DFT results

Task: estimate the rev-vdW-DF2 result for an adlayer of cod on Ir(211) (1.82 nm² cell, cod: 1,5-cyclooctadiene) (remark: not checked against measurements).
Answer: adsorption energy per adsorbate averaged over the adlayer, 0.5 per square nanometre, negative if bound -3.28 eV, adsorption energy per adsorbate averaged over the adlayer, 1.1 per square nanometre, negative if bound -3.25 eV, adsorption energy per adsorbate averaged over the adlayer, 1.6 per square nanometre, negative if bound -3.01 eV, adsorption energy per adsorbate averaged over the adlayer, 2.2 per square nanometre, negative if bound -2.85 eV, adsorption energy per adsorbate averaged over the adlayer, 2.7 per square nanometre, negative if bound -2.36 eV and adsorption energy per adsorbate averaged over the adlayer, 3.3 per square nanometre, negative if bound -2.03 eV

Q: What does LDA on r2SCAN+rVV10 geometries give for a freestanding (011)-oriented monoclinic ZrO$_{2}$ (P21/c) thin film with a thickness of 8 cation layers (both in-plane lattice parameters strained by +1.5%, bare faces) (remark: not checked against measurements)?
A: The surface formation energy (mean of both faces, relative to the equally strained crystal) is 1.62 J/m2, the energy relative to the unstrained bulk monoclinic (P21/c) phase is 524.6 meV per cation, the bulk energy difference ΔE (equally strained parent crystal minus unstrained monoclinic P21/c) is 31.4 meV per cation and the magnitude of the vacuum potential step across the slab is 0.00 eV.

Q: What does HSE give for m-HfO$_{2}$ (space group P21/c) with substitutional Sc at 3.12% of cation sites and H at 1.56% of anion sites (stress-free, Hf$_{31}$ScO$_{63}$H SQS supercell, one configuration) (remark: not checked against measurements)?
A: The ⟨ε$_{∞}$⟩ is 4.27.

Q: What does r2SCAN+rVV10//rev-vdW-DF2 give for the decomposition step of surface-bound cyclic C(CH$_{3}$)N(CH$_{3}$)SiHN(CH$_{3}$) to cyclic C(CH$_{3}$)N(CH$_{3}$)SiN(CH$_{3}$) plus adsorbed H on Co(0001) (remark: not checked against measurements)?
A: The ΔE$_{r}$ (each adsorbed species calculated separately) is -0.28 eV.

Task: estimate the B3LYP-D4/C-PCM result for OH⁻-induced splitting of Ga(OH)$_{2}$(H$_{2}$O)-PH$_{2}$ (GaP model cluster) at its Ga–P bond under aqueous conditions (1 further explicit water, etchant at 1 mol/L, hydrolysis) (remark: this method missed its lab check; the metal has fewer neighbors than in many solids, so may react far more easily than its film; the metal may hold too few waters; with so few waters the separated reactants lie too high, so the etchant seems too reactive; ωB97M-V's barriers on metals are below measured ones).
Answer: Gibbs free energy at 25 °C of the upper point relative to the lower point (points taken from the ωB97M-V barrier) 118.8 kJ mol⁻¹

Q: What does r²SCAN give for O-vacancy defect near the interface of an amorphous Al$_{2}$O$_{3}$ film on amorphous In$_{3}$GaZn$_{2}$O$_{8}$ (1.4 Å from interface 2 in a-Al$_{2}$O$_{3}$, coordinated by 3 Al, E$_{F}$ at the a-In$_{3}$GaZn$_{2}$O$_{8}$ VBM, chemical potential referenced to O$_{2}$ molecules) (remark: one site in one model; includes a wider rearrangement of the stack; not checked against measurements)?
A: The formation energy of the defect with charge q = 0 is 6.30 eV.

Task: estimate the HSE06 on r2SCAN+rVV10 geometries result for antipolar orthorhombic Pbca ZrO$_{2}$ with a scandium cation fraction of 6.25% and a compensating oxygen-vacancy concentration of 1.56% of O sites (epitaxial constraint: polar phase (001), biaxial strain +1%, orientation of lowest energy for this phase, 1 SQS, Zr$_{30}$Sc$_{2}$O$_{63}$) (remark: not checked against measurements).
Answer: theoretical band gap (counting any defect levels) 5.00 eV

Q: What does ωB97M-V//ωB97X-D3(BJ) give for gaseous (SiF3)2O (name: hexafluorodisiloxane) (remark: the ion is at best metastable)?
A: The Si 3s contribution to the orbital occupied by the extra electron at the optimized anion geometry is 34 %, the Si 3p contribution to the orbital occupied by the extra electron at the optimized anion geometry is 28 %, the F 2p contribution to the orbital occupied by the extra electron at the optimized anion geometry is 14 %, the O 2p contribution to the orbital occupied by the extra electron at the optimized anion geometry is 12 %, the fraction of the relaxed anion's excess-electron orbital outside the occupied free-atom shells is 10 % and the RMS radius of the excess-electron orbital in the relaxed anion is 1.7 Å.

Task: estimate the PBEsol ΔSCF on r2SCAN+rVV10 geometries result for a surface O atom (bonded to Si, and to Si of the adsorbate; 0.4 Å below the adsorbate-free surface's top heavy atom) beside the adsorbed product of the step O-SiMe2(NMe2)* + H2O → O-SiMe2(OH)* + HNMe2 (earlier: SiMe2(NMe2)2 binds at O-H and loses NMe2 as HNMe2) on amorphous SiO2 with 4.1 OH per nm² (coverage 0.69 per nm²) (remark: its lab check passed, but had no case like this; one small patch, and a learned potential made the glass; the surface is metastable, as it has a lower form; the product may have lower forms).
Answer: E$_{B}$(O 1s) (adsorbate-free surface E$_{vac}$ = 0, calibrated to one experimental line) 537.79 eV and O 1s BE shift from the substrate signal -0.38 eV

Task: estimate the PBEsol on r2SCAN geometries result for interstitially incorporated Cu in amorphous La$_{2}$Hf$_{2}$O$_{7}$ (+1 charge state, Fermi level at the middle of the gap, averaged over supercells using the most stable site in each) (remark: not checked against measurements; a learned potential made the glass).
Answer: solution energy relative to bulk Cu 0.88 eV and E$_{sol}$ vs. isolated Cu atom -3.19 eV

Task: estimate the rev-vdW-DF2 result for SiH$_{3}$CH$_{3}$ adsorbed on the (111) facet of CoSi$_{2}$ with Si as the terminating layer.
Answer: ΔZPVE on adsorption 0.02 eV, q$_{ads}$ (Bader) -0.03 e, adsorbate-induced work function change, one adsorbate per 1.12 nm² -0.05 eV and maximum harmonic vibrational wavenumber of the adsorbate 3022 1/cm

Task: estimate the harmonic transition-state theory on optB88-vdW//rev-vdW-DF2 result for the elementary step hfac* + HCOOH* → H(hfac)* + HCOO* over Rh(211) (Hhfac: hexafluoroacetylacetone (enol), hfac: hexafluoroacetylacetonate) (remark: the same calculation in rev-vdW-DF2 missed its lab check on barriers).
Answer: log10 of the forward rate constant in s⁻¹ at 200 °C, per site at unit coverages 11.6, log10 of the forward rate constant in s⁻¹ at 300 °C, per site at unit coverages 11.7, log10 of the forward rate constant in s⁻¹ at 400 °C, per site at unit coverages 11.7 and 300 °C reverse rate constant per site at unit coverages, log10(k/s⁻¹) 6.3

Q: What does detailed balance with unit sticking on RPBE//rev-vdW-DF2 give for a CO surface species on C54-TiSi$_{2}$(131) with Si and Ti in the outermost layer (axis lengths a < b < c) (remark: the same calculation in rev-vdW-DF2 missed its lab check on binding energies)?
A: The log10 of the rate constant for desorption in s⁻¹ at 200 °C is 4.0, the log10 of the rate constant for desorption in s⁻¹ at 300 °C is 6.2 and the log10 of the rate constant for desorption in s⁻¹ at 400 °C is 7.7.

Q: What does rev-vdW-DF2 give for cleavage of nitrogen from surface-bound HCN, with CH and N both staying adsorbed, on TaSi$_{2}$(10$\bar{1}$2) terminated by silicon?
A: The C-N separation at the saddle point for the dissociating bond is 1.96 Å, the imaginary frequency of the transition state (magnitude, rigid slab) is 473 1/cm, the net atomic Bader charges summed over the adsorbate in the transition state is -2.82 e and the zero-point energy correction to the forward activation energy is -0.07 eV.

Task: estimate the optB88-vdW//rev-vdW-DF2 result for Ru(0001) with adsorbed Zn(C$_{2}$H$_{5}$)F (remark: the same calculation in rev-vdW-DF2 missed its lab check).
Answer: adsorption energy E$_{ads}$ (negative = bound) -1.52 eV and ΔE$_{form}$ (ref. Zn(s), CH$_{4}$(g), HF(g), H$_{2}$(g)) 0.17 eV

Q: What does r2SCAN + transition-state theory give for H$_{2}$ as a molecular interstitial in an amorphous InGaZnO$_{4}$ model obtained by cooling at 3 K ps⁻¹ (void-adjacent site average) (remark: a learned potential made the glass; not checked against measurements)?
A: The log10 of the rate per second for H$_{2}$ converting to one H on a metal site and a hydroxyl, lowest-barrier path, charge 0, at 100 °C is 4.9, the log10 of the rate per second for H$_{2}$ converting to one H on a metal site and a hydroxyl, lowest-barrier path, charge 0, at 250 °C is 7.0 and the log10 of the rate per second for H$_{2}$ converting to one H on a metal site and a hydroxyl, lowest-barrier path, charge 0, at 400 °C is 8.1.

Q: What does r²SCAN give for an In atom (bonded to 5 O; 3.95 Å from the defect) at an O vacancy holding one H (charge +1; as H on metal; the missing O was bonded to 3 In and 1 Zn; nearest metals Zn at 1.6 Å, In at 2.1 Å, In at 2.6 Å, Zn at 3.0 Å and In at 3.0 Å) in amorphous 5:1:3 indium-gallium-zinc oxide (remark: not checked against measurements; a learned potential made the glass; without the cell's charged background, about 0.2 eV higher per unit of positive charge; with the core hole its sign may differ)?
A: The initial-state contribution to the In 1s binding energy shift from the average over In atoms in the defect-free film is -0.22 eV and the In 1s binding energy shift in the initial-state approximation, relative to the same atom without the defect is 0.02 eV.

Q: What does RPBE at r2SCAN's lattice give for C on Al's site next to interstitial O in α-Al2O3 [R-3c] (charge -3, C1 symmetry)?
A: The ⟨d(C–O)⟩ over 2 O neighbors of the defect C is 1.266 Å and the minimum O-C bond distance at the defect site is 1.252 Å.

Task: estimate the ωB97X-D3(BJ) result for MoO$_{2}$Br$_{2}$ + H$_{2}$ → MoH(O)(OH)Br$_{2}$ (addition, gas phase).
Answer: 298 K reaction entropy at 1 bar -106.3 J/(mol K) and ZPE correction to ΔH$_{rxn}$ 21.5 kJ mol⁻¹

Task: estimate the scalar-relativistic r2SCAN result for the Cl + Pb system (two neutral atoms in free space) (for the lowest-energy unrestricted determinant found).
Answer: net number of unpaired electrons at 2.2 Å 1

Q: What does r²SCAN give for a suspended (0001)-oriented film, 1.75 nm in thickness, of MoP [P$\bar{6}$m2] (thickness 11 atomic layers, two Mo-terminated surfaces, plus an ordered top-side F adlayer, areal density 5.5 at./nm², T = 300 K, I ∥ [1$\bar{1}$00]) (remark: not checked against measurements)?
A: The ballistic-limit G/W is 13.2 G₀/nm, the ballistic conductance per unit area is 0.586 ×10¹⁵ S/m², the area-normalized ballistic conductance relative to bulk is 0.987, the conductivity relative to bulk at the same constant relaxation time is 0.599 and the ballistic conductance relative to the clean film along the same crystal direction is 1.04.

Task: estimate the DD-r2SCAN result for a V$_{O}$-V$_{O}$ pair in HfO$_{2}$ [Pca2$_{1}$] (minimum-energy configuration at every charge state) (remark: the supercell may bias an open shell's anisotropy; not checked against measurements).
Answer: dΔE_f/dε for (001) in-plane biaxial strain (positive in tension), q = +1, ε$_{F}$ = 0 at the VBM 34 meV/% and rate of change of formation energy with axial tensile strain, stress applied along [100] only, charge +1, electron chemical potential at the valence band maximum 10 meV/%

Q: What does r²SCAN give for Ir-site Mn at the [1$\bar{1}$0] symmetric tilt Σ3 (112) grain boundary in CsCl-type IrAl (solute at the most compressed Ir site of the GB, 1 atom per 0.88 nm²) (remark: not checked against measurements)?
A: The segregation energy relative to a substitutional site in bulk IrAl (negative = favorable segregation) is 0.34 eV.

Task: estimate the ωB97M-V//ωB97X-D3(BJ) result for the gas-phase dissociation GeMe2(NH2)⁺ → GeMe(NH2)⁺ + CH3 (remark: not checked against measurements).
Answer: ΔE of dissociation at 0 K 3.68 eV

Q: What does B2GP-PLYP-D3(BJ)//ωB97X-D3(BJ) give for the Co(CO) + H⁺ + 2e⁻ channel in the electron ionization of gas-phase CoH(CO) (remark: not checked against measurements)?
A: The 0 K thermochemical threshold energy is 16.77 eV.

Task: estimate the r2SCAN-D4//ωB97X-D3(BJ) result for gaseous GaHI (name: hydridoiodogallium) (remark: not checked against measurements).
Answer: VIE 8.22 eV, IP_ad 7.31 eV and adiabatic electron affinity E$_{ea}$ 2.05 eV

Task: estimate the r²SCAN result for a Ga atom (bonded to 5 O at 1.87 to 2.04 Å) in In-Ga-O in the amorphous phase (In:Ga at. ratio 1:2) (pristine structure from quench run 2) (remark: such values missed their lab check; a learned potential made the glass).
Answer: ⁷¹Ga QCC (C_Q) -13.2 MHz and asymmetry parameter of the nuclear quadrupole interaction 0.43

Q: What does optB88-vdW//rev-vdW-DF2 give for the PtF$_{3}$* → PtF$_{2}$* + F* step on the Si-terminated PtSi(011) slab (axes b < a < c) (remark: the same calculation in rev-vdW-DF2 missed its lab check)?
A: The reaction barrier measured from the adsorbed reactant is 0.00 eV.

Task: estimate the HSE result for a H$_{i}$-V$_{Si}$ pair in Si (charge -1, spin 1, about C3v symmetry, nucleus: Si with 3 Si at 2.34 to 2.37 Å, with the most spin, mean of 3 alike) (remark: the ground state is unsure; the isotropic part lacks core polarization).
Answer: Si-29 contact hyperfine constant -227 MHz and anisotropic ²⁹Si hyperfine constant b (A∥ = a + 2b) -18.7 MHz

Q: What does r2SCAN+rVV10 give for one CH4 molecule in amorphous SiO$_{2}$ (OH/Si = 1/6, modeled as Si$_{36}$O$_{75}$H$_{6}$) (TS geometry at one supercell's bottleneck, ringed by 10 Si and 10 O atoms and centred 2.37 Å from the nearest atom of the empty host, with a closest H–O contact of 2.02 Å) (remark: the glass is a bond-switching model)?
A: The highest harmonic frequency of the guest (host atoms fixed) is 3260 1/cm, the 2nd largest harmonic wavenumber of the guest species with the host immobilized is 3190 1/cm, the harmonic wavenumber ν̃ of the 3rd highest guest mode in a rigid glass matrix is 3180 1/cm, the 4th highest harmonic frequency of the guest (host atoms fixed) is 3070 1/cm, the 5th highest harmonic frequency of the guest (host atoms fixed) is 1570 1/cm and the 6th highest harmonic frequency of the guest (host atoms fixed) is 1560 1/cm.

Q: What does scalar-relativistic Hartree-Fock give for the He + Tc system (two neutral atoms in free space) (zero of energy at infinitely separated atoms, lowest electronic state obtained) (remark: not checked against measurements)?
A: The pair potential V(r) at r = 0.07 Å is 10164.1 eV, the pair potential V(r) at r = 0.1 Å is 5928.0 eV, the pair potential V(r) at r = 0.125 Å is 4099.2 eV, the pair potential V(r) at r = 0.15 Å is 2970.0 eV, the pair potential V(r) at r = 0.2 Å is 1736.0 eV and the pair potential V(r) at r = 0.25 Å is 1129.0 eV.

Task: estimate the scalar-relativistic r2SCAN result for the Al + Ni system (two neutral atoms in free space) (for the lowest-energy unrestricted determinant found).
Answer: net number of unpaired electrons at 2 Å 1